First-principles data

Crystal	Symmetry	Case	Theory	Result	experimental value
monoclinic Ti$_{4}$CN$_{3}$	#12	uniaxial [100] strain of +0.8%	optB88-vdW	density of states within about 0.2 eV of the Fermi level 0.373 states/eV per atom	-
hexagonal NbB$_{2}$	#191	keeping the VB$_{2}$ lattice	r2SCAN+rVV10	density of states within about 0.2 eV of the Fermi level 0.215 states/eV per atom; mean Fermi velocity 11.19 10⁵ m/s; shear modulus (Hill average) 359.2 GPa; Young's modulus (Hill average) 897.1 GPa; elastic constant C11 1032 GPa; elastic constant C12 312.4 GPa	unstrained NbB2 (ε, AlB2 type, P6/mmm): Young's modulus = 637 GPa
rhombohedral Mg$_{2}$Zn$_{3}$O$_{5}$	#160	-2.4% equibiaxial strain in (0001), other strain components zero	PET-OMat-S (machine-learned potential)	energy relative to the unstrained cell 13.61 meV/atom; mean in-plane stress, positive in tension -7.712 GPa	-
B2NP	P-6m2	-	r2SCAN+rVV10	lattice constant a 2.909 Å; lattice constant c 7.192 Å; density 2.099 g/cm³; mean distance to the nearest neighbour 1.679 Å	-